First-principles data

hydroxylated (101) face of α-cristobalite SiO<sub>2</sub> with 4.9 OH nm⁻² present as single silanols, band of the antisymmetric deformation of CH3 bonded to Si (4 modes per cell) at the reacting site after the step O-H* + SiMe3(OEt) → O-SiMe2(OEt)* + CH4, 1.6 nm² cell
functional: rev-vdW-DF2
remark: such values missed their lab check in r2SCAN+rVV10; the product may have lower forms
intensity-weighted band centre (harmonic): 1405 cm-1